Q: What does ωB97M-V//ωB97X-D3(BJ) give for an intermediate of the gas-phase ligand exchange Rh(cod)Cp + AlH3 → RhH(cod) + AlH2Cp (singlet, with both the old and the new bonds; cod: 1,5-cyclooctadiene) (remark: not checked against measurements)?
A: The ΔH_298 with respect to the isolated reactants is -53.4 kJ/mol.

Q: What does PW6B95-D3(BJ)//ωB97X-D3(BJ) give for the reactant complex of the gas-phase ligand exchange HfCl4 + SiH(CH3)3 → HfHCl3 + SiCl(CH3)3 (singlet) (remark: not checked against measurements)?
A: The ΔH_298 with respect to the isolated reactants is -33.2 kJ/mol.